First-principles data

Calculations on the reaction [C5H9O2]* + HfCl4 → Cl* + [C5H9O2]HfCl3* at a full inhibitor layer of pivalic acid (bound by tBuCOOH + OH* → C5H9O2* + H2O; 3.3 per nm²) on a-HfO2 with a surface OH coverage of 6.7 per nm² (1.19 nm² cell) with r2SCAN+rVV10 (remark: one patch of a glass that a learned potential made) yield a smaller reactive Hf-O separation at the transition state of 2.46 angstrom, a longer of the two reacting Hf-O distances at the TS of 2.72 angstrom, a smaller reactive Cl-Hf separation at the transition state of 2.48 angstrom and a longer of the two reacting Cl-Hf distances at the TS of 3.91 angstrom.
Calculations on the reaction [C4H7O]* + HfCp2Me2 → Me* + [C4H7O]Hf(C5H5)2Me* (HfCp2Me2 = bis(cyclopentadienyl)dimethylhafnium) at a full inhibitor layer of butanal (bound by butanal → C4H7O* + ½ H2; 3.8 per nm²) on bare ruthenium(0001) (1.57 nm² cell) with r2SCAN+rVV10 yield a TS bond length of the reacting Hf–O pair of 2.48 angstrom, a TS bond length of the reacting Hf–C pair of 2.77 angstrom and a TS bond length of the reacting C–Ru pair of 3.39 angstrom.